DFT results

Compound & System & Functional & Remark & Result \\
\hline
W native oxide, modeled as a-WO3 with 4.1 OH/nm² & reaction BuSH → SBu* + H* (by S-H scission; BuSH = butanethiol), 1.46 nm² cell, gas at 10 Pa & transition-state theory on HSE06-D3(BJ)//r²SCAN+rVV10 & r2SCAN+rVV10 missed its lab check on sticking probabilities; one patch of a glass that a learned potential made; with estimated vibrations & decadic logarithm of the rate coefficient in s⁻¹ for reaction out of the adsorbed state at 250 °C 0.4 \\
amorphous MoO3 slab with a surface OH density of 4.1 per nm², modeling the native oxide on molybdenum & reaction O-[C3H9Si]* + MoO2Cl2 → O-MoOCl2(O[C3H9Si])* at a full inhibitor layer of (dimethylamino)trimethylsilane (bound by SiMe3(NMe2) + H* → SiC3H9* + C2H7N; 2.7 per nm²), less one molecule per cell,, 1.46 nm² cell, gas at 10 Pa & transition-state theory on ωB97M-V//r²SCAN+rVV10 & not checked against measurements; from a constrained structure, not a true saddle; one patch of a glass that a learned potential made; with estimated vibrations & decadic logarithm of the rate coefficient in s⁻¹ for reaction out of the adsorbed state at 400 °C -5.4 \\
non-crystalline HfO2 with 6.7 surface OH groups per square nanometer & reaction [C4H9S]* + HfCp2Cl2 → Cl* + [C4H9S]Hf(C5H5)2Cl (HfCp2Cl2 = dichlorobis(cyclopentadienyl)hafnium) at a full inhibitor layer of butanethiol (bound by BuSH + OH* → C4H9S* + H2O; 3.3 per nm²), less one molecule per cell,, 1.19 nm² cell, gas at 10 Pa & transition-state theory on HSE06-D3(BJ)//r²SCAN+rVV10 & not checked against measurements; from a constrained structure, not a true saddle; one patch of a glass that a learned potential made; the constraint may raise the top; the products lie above the transition state; with estimated vibrations & decadic logarithm of the rate coefficient in s⁻¹ for reaction out of the adsorbed state at 250 °C 5.1 \\
non-crystalline SiO2 with 4.1 surface OH groups per square nanometer & reaction O-[C3H9Si]* + Ru(dmpd)2 → O-Ru(dmpd)* + [C3H9Si]dmpd (Ru(dmpd)2 = bis(2,4-dimethylpentadienyl)ruthenium) at a full inhibitor layer of (dimethylamino)trimethylsilane (bound by SiMe3(NMe2) + H* → SiC3H9* + C2H7N; 2.8 per nm²), less one molecule per cell,, 1.45 nm² cell, gas at 10 Pa & transition-state theory on HSE06-D3(BJ)//r²SCAN+rVV10 & not checked against measurements; from a constrained structure, not a true saddle; one patch of a glass that a learned potential made; the slab has a lower form; with estimated vibrations & decadic logarithm of the rate coefficient in s⁻¹ for reaction out of the adsorbed state at 250 °C -14.8 \\
non-crystalline Ta2O5 with 4.7 surface OH groups per square nanometer & reaction O-H* + MoO2Cl2 → O-MoOCl2(OH)* at a full inhibitor layer of ethanol (bound by EtOH + OH* → C2H5O* + H2O; 4.7 per nm²), less one molecule per cell,, 1.27 nm² cell, gas at 10 Pa & transition-state theory on HSE06-D3(BJ)//r²SCAN+rVV10 & not checked against measurements; one patch of a glass that a learned potential made; the slab has a lower form; with estimated vibrations & decadic logarithm of the rate coefficient in s⁻¹ for reaction out of the adsorbed state at 400 °C 9.4 \\
bare W(110) & reaction [C4H7O]* + Hf(NMe2)4 → NMe2* + [C4H7O]Hf(NMe2)3* (Hf(NMe2)4 = tetrakis(dimethylamido)hafnium) at a full inhibitor layer of butanal (bound by butanal → C4H7O* + ½ H2; 4.0 per nm²), 1.48 nm² cell, gas at 10 Pa & transition-state theory on optB88-vdW//r²SCAN+rVV10 & not checked against measurements; from a constrained structure, not a true saddle; with estimated vibrations & decadic logarithm of the rate coefficient in s⁻¹ for reaction out of the adsorbed state at 250 °C -30.2 \\
clean Cu(111) & reaction TaCl5 → TaCl4* + Cl* at a full inhibitor layer of aniline (bound by aniline → C6H6N* + ½ H2; 5.4 per nm²), less one molecule per cell,, 1.48 nm² cell, gas at 10 Pa & transition-state theory on rev-vdW-DF2//r²SCAN+rVV10 & not checked against measurements; from a constrained structure, not a true saddle; the top may be a constrained point on the way into the layer; with estimated vibrations & decadic logarithm of the rate coefficient in s⁻¹ for reaction out of the adsorbed state at 400 °C -4.1 \\
amorphous Si3N4 with 4.3 NH2 and 4.3 NH per nm² & reaction Hf(NEtMe)4 → HfC12H32N4* (in which the surface's N-Si bond parts; Hf(NEtMe)4 = tetrakis(ethylmethylamido)hafnium), 2.33 nm² cell, gas at 10 Pa & transition-state theory on optB88-vdW//r²SCAN+rVV10 & r2SCAN+rVV10 missed its lab check on sticking probabilities; its edge-sharing tetrahedra may be unusually reactive; one patch of a glass that a learned potential made; other bonds change too; the slab has a lower form; with estimated vibrations & decadic logarithm of the rate coefficient in s⁻¹ for reaction out of the adsorbed state at 250 °C -0.6 \\
bare Ru(0001) & reaction [C6H17N2Si]* + Hf(OtBu)4 → OtBu* + [C6H17N2Si]Hf(OtBu)3* (Hf(OtBu)4 = tetrakis(tert-butoxo)hafnium) at a full inhibitor layer of bis(dimethylamino)dimethylsilane (bound by SiMe2(NMe2)2 → SiC6H17N2* + ½ H2; 1.9 per nm²), less one molecule per cell,, 1.57 nm² cell, gas at 10 Pa & transition-state theory on rev-vdW-DF2//r²SCAN+rVV10 & not checked against measurements; from a constrained structure, not a true saddle; with estimated vibrations & decadic logarithm of the rate coefficient in s⁻¹ for reaction out of the adsorbed state at 250 °C -16.8 \\
Cl-capped silicon (100)-(2×1) surface, one Cl on each atom of the dimers & reaction GeH4 → GeH3* + H* (opening one of the surface's Si-Si bonds), 1.18 nm² cell, gas at 10 Pa & transition-state theory on HSE06-D3(BJ)//r²SCAN+rVV10 & r2SCAN+rVV10 missed its lab check on sticking probabilities; an approximate top, which may be no true saddle & decadic logarithm of the rate coefficient in s⁻¹ for reaction out of the adsorbed state at 250 °C -8.4 \\
bare TiN(100) & reaction Ru(tmm)(CO)3 → Ru(tmm)(CO)2* + CO* (Ru(tmm)(CO)3 = tricarbonyl(trimethylenemethane)ruthenium) at a full inhibitor layer of ethanethiol (bound by EtSH → C2H5S* + ½ H2; 5.0 per nm²), less one molecule per cell,, 1.78 nm² cell, gas at 10 Pa & transition-state theory on optB88-vdW//r²SCAN+rVV10 & not checked against measurements; a higher saddle may lie on the way; from a constrained structure, not a true saddle; with estimated vibrations & decadic logarithm of the rate coefficient in s⁻¹ for reaction out of the adsorbed state at 250 °C -9.5 \\
non-crystalline Al2O3 with 7.2 surface OH groups per square nanometer & reaction SiMe2(NMe2)2 → SiMe2(NMe2)* + NMe2* (SiMe2(NMe2)2 = bis(dimethylamino)dimethylsilane), 1.11 nm² cell, gas at 10 Pa & transition-state theory on HSE06-D3(BJ)//r²SCAN+rVV10 & r2SCAN+rVV10 missed its lab check on sticking probabilities; one patch of a glass that a learned potential made; other bonds change too; the saddle covers only part of the step; the slab has a lower form; with estimated vibrations & decadic logarithm of the rate coefficient in s⁻¹ for reaction out of the adsorbed state at 250 °C -4.6 \\